{"compound": "Ta(NMe2)5 adsorbed on a free monolayer of WSe2", "system": "adsorbed as the whole molecule, 0.66 per square nanometre", "method": "r2SCAN+rVV10", "shortest nonbonded H···Se distance between adsorbate H and surface Se [Å]": 2.90, "maximum change in Ta–N bond length upon adsorption [Å]": 0.058, "maximum change in C–H bond length upon adsorption [Å]": 0.014, "maximum change in C–N bond length upon adsorption [Å]": -0.013}